First-principles data

Calculations on the indium aluminum silicide InAlSi2 (P4/mmm) with DFT-r2SCAN yield a volume of 19 Å³/atom.

Calculations on C2H3AgClN (P21/m) (at p = 6 GPa) with PBEsol+D3 yield a volume of 10 Å³/atom.

Calculations on the Ni-Ag compound Ni5Ag (P4/mmm) with DFT-PBEsol (remark: without LO-TO splitting) yield a top optical phonon of 288 cm-1.

Calculations on Mg3CdO4 (P3m1) with DFT-PBEsol yield an energy of formation of -2.2 eV/atom.

With DFT-r2SCAN, we obtain for Hg2Zn4S3Se3 (P3m1) (-2% uniaxial strain along [0001]) an energy relative to the unstrained cell of 2.734 meV/atom and a uniaxial stress, positive in tension of -1.864 GPa.

With DFT-PBEsol, we obtain for the Ca-Zn-La compound Ca2Zn3La (P4/mmm) a lowest optical phonon at the zone centre (negative if imaginary) of 70.52 cm⁻¹.

With DFT-PBEsol, we obtain for the Ir-Rh-Cu compound Ir3RhCu (Cm) a transverse speed of sound in a polycrystal of 3.003 km/s and an elastic Debye temperature of 418.7 K.

With DFT (LDA), we obtain for HfTaMo2C4 (Cmmm) a density of states within about 0.2 eV of the Fermi level of 0.429 states/eV per atom.